Simulation summary

HSE06 (relaxed in HSE06) predicts that O at an interstitial site in amorphous In-Ga oxide (In:Ga = 2:1 at. ratio) (remark: a learned potential made the glass; not checked against measurements; it may sooner change its charge at some sites; a lower hop is often missed) has a standard deviation over sites of the lowest single-hop barrier (charge -2, the spare oxide ion moves on) of 0.29 eV. HSE gives H at an interstitial site in amorphous In-Si oxide (In:Si = 5:1 at. ratio) (remark: a learned potential made the glass; not checked against measurements; in r2SCAN it would probably ionise first at some sites) a standard deviation over sites of the lowest single-hop barrier (charge -1, H moves among the metals) of 0.23 eV. DD-PBE0 gives O at an interstitial site in amorphous In-Ga oxide (In:Ga = 1:2 at. ratio) (remark: a learned potential made the glass; not checked against measurements; it may sooner change its charge at most sites; a lower hop is often missed) a standard deviation over sites of the lowest single-hop barrier (charge 0, the O-O bond passes to another pair of O) of 0.20 eV. r²SCAN predicts that interstitial Cl in amorphous In-Ga-Zn oxide (In:Ga:Zn = 10:1:1) (remark: a learned potential made the glass; not checked against measurements; a lower hop is often missed; one hop doesn't show how mobile it is) has a standard deviation over sites of the lowest single-hop barrier (charge -1, Cl moves to another place) of 0.64 eV. DD-PBE0 gives interstitial H in amorphous In-Hf-Zn oxide (In:Hf:Zn = 3:1:2) (remark: a learned potential made the glass; not checked against measurements) a standard deviation over sites of the lowest single-hop barrier (charge +1, the proton moves to another O) of 0.24 eV. HSE gives F at an interstitial site in amorphous In-Zn oxide (In:Zn = 1:2 at. ratio) (remark: a learned potential made the glass; not checked against measurements; a lower hop is often missed; one hop doesn't show how mobile it is) a standard deviation over sites of the lowest single-hop barrier (charge -1, F moves to another place) of 0.39 eV. HISS gives an H-occupied O vacancy in amorphous In-Mg oxide with In:Mg = 5:1 (remark: a learned potential made the glass; not checked against measurements; in r2SCAN it would probably ionise first at some sites) a standard deviation over sites of the lowest single-hop barrier (charge +1, H moves among the metals) of 0.54 eV. HISS predicts that hydrogen interstitial defect in amorphous In-Sn-Zn oxide of metal composition In:Sn:Zn = 4:1:1 (remark: a learned potential made the glass; not checked against measurements; only 5 of 18 sites gave a value; in r2SCAN it would probably ionise first at some sites; a larger cell would probably lower r2SCAN's barrier at most sites) has a standard deviation over sites of the lowest single-hop barrier (charge -1, from H on metal to a hydroxyl) of 0.41 eV.